Computed values

According to r2SCAN+SOC, the (001) surface of Au3In in Pmmn (20.5 Å film) (remark: doubtful: it includes the strain energy of another functional's geometry) has a surface energy of 0.66 J/m².
At the r²SCAN level, the (100) surface of LaPd2Sb2 in P4/nmm, #129 (film 7.0 angstroms in thickness) shows a surface energy of 0.84 J/m².
At the SevenNet-0 (machine-learned potential) level, the (010) surface of BaO6Cl2 in Fdd2, #43 (film 13.3 angstroms in thickness) shows a surface energy of 0.19 J/m².
According to PET-MAD-S 1.6 (machine-learned potential), the (100) surface of La2Sb in I4/mmm, #139 (film 4.6 angstroms in thickness) has a surface energy of 0.83 J/m².
According to GGA-PBEsol, the (0001) surface of chrome carbide in R-3c, #167 (film 4.5 angstroms in thickness) has a surface energy of 3.31 J/m².
According to vdW-DF3-opt1, the (10-10) surface of Ti3N in R-3c, #167 (film 7.3 angstroms in thickness) (remark: doubtful: it includes the strain energy of another functional's geometry) has a surface energy of 2.61 J/m².
At the r²SCAN level, the (10-10) surface of Y2RuIn3 in P63/mmc, #194 (film 5.0 angstroms in thickness) shows a surface energy of 1.06 J/m².
At the HSE level, the (100) surface of Au9Sn in C2/m, #12 (film 9.3 angstroms in thickness) (remark: doubtful: it includes the strain energy of another functional's geometry) shows a surface energy of 0.95 J/m².
According to HSE, the (110) surface of Ta5Mo3 in P4/mmm, #123 (film 6.8 angstroms in thickness) (remark: doubtful: it includes the strain energy of another functional's geometry) has a surface energy of 2.90 J/m².
At the BLYP level, the (001) surface of B27 iron monoboride (film 7.9 angstroms in thickness) (remark: doubtful: it includes the strain energy of another functional's geometry) shows a surface energy of 1.78 J/m².
At the GGA-PBEsol level, the (311) surface of Cu3Au-type NbIr3 (film 3.5 angstroms in thickness) shows a surface energy of 3.48 J/m².
At the r²SCAN level, the (100) surface of Si4C3Ge in Pmn21, #31 (film 8.0 angstroms in thickness) shows a surface energy of 1.48 J/m².
According to SevenNet-l3i5 (machine-learned potential), the (110) surface of Rh3Co7 in Amm2, #38 (film 7.8 angstroms in thickness) has a surface energy of 2.36 J/m².
According to PET-OMat-S (machine-learned potential), the (100) surface of URh2Ge2 in P4/nmm (6.2 Å film) (remark: not the ground state) has a surface energy of 1.30 J/m².
At the N12 level, the (001) surface of Na4UO5 in I4/m (9.2 Å film) shows a surface energy of 0.48 J/m².
According to GGA-PBEsol, the (010) surface of Ir5RhAl6 in Cmmm (19.0 Å film) has a surface energy of 1.99 J/m².